C2H5SH adsorbed on bare Ru(0001), intact molecule, surface coverage 0.99 nm^-2 by vdW-DF2 (remark: the same calculation in r2SCAN+rVV10 missed its lab check; at best metastable, as a reacted form is lower in r2SCAN+rVV10) -> adsorption energy (negative if bound) -0.93 eV
GeH4/amorphous SiO2 adsorption system, dried surface with strained, exposed silicon and 1.4 free OH per nm², intact molecule, surface coverage 0.69 nm^-2 by HSE06-D3//r²SCAN+rVV10 (remark: the same calculation in r2SCAN+rVV10 missed its lab check; one small patch, and a learned potential made the glass; the surface is metastable, as it has a lower form) -> adsorption energy (negative if bound) -0.41 eV
SO2Cl2 on hydroxylated α-Al2O3(0001) with 15.3 bridging OH per nm², intact molecule, surface coverage 0.73 nm^-2 by r²SCAN+rVV10 (remark: not checked against measurements) -> adsorption energy (negative if bound) -0.50 eV
AlMe3 adsorbed on bare amorphous HfO2, intact molecule, surface coverage 0.84 nm^-2 by r²SCAN+rVV10 (remark: not checked against measurements; one small patch, and a learned potential made the glass; counts from the monomer, though the vapour can be largely dimers) -> adsorption energy (negative if bound) -2.53 eV
Co(tmeda)Cl2 adsorbed on Al/Co-terminated CoAl(110), tmeda: tetramethylethylenediamine by optB88-vdW//rev-vdW-DF2 (remark: the same calculation in rev-vdW-DF2 missed its lab check; some starts fell apart, so it may be short-lived) -> adsorption energy (negative if bound) -2.04 eV, formation energy (against Co(s), CH4(g), NH3(g), HCl(g) and H2(g)) 2.79 eV
hydroxylated monoclinic ZrO2(-111) (4.5 bridging OH per nm²) with adsorbed SiH4, intact molecule, surface coverage 0.75 nm^-2 by rev-vdW-DF2//r²SCAN+rVV10 (remark: not checked against measurements; a bond of the surface opens) -> adsorption energy (negative if bound) -0.53 eV
TaCl5 on a β-Si3N4(0001) substrate with OH and NH areal densities of 6.0 and 6.0 nm⁻², respectively, intact molecule, surface coverage 0.67 nm^-2 by r²SCAN+rVV10 (remark: not checked against measurements; the surface is metastable, as it has a lower form; a bond of the surface opens) -> adsorption energy (negative if bound) -1.48 eV
O3 on fluorinated cubic bixbyite Y2O3(111) with F_br at 3.1 nm⁻², intact molecule, surface coverage 0.52 nm^-2 by r²SCAN+rVV10 in VASP (remark: not checked against measurements; the gap nearly closes, so it's sensitive to the cell and method) -> adsorption energy (negative if bound) -1.14 eV